Computed values

Compound  Space group  Theory  Frequency of the lowest Γ-point optical mode (negative values denote imaginary frequencies) [1/cm]
AgRb4I5  Immm  PBEsol  -60.46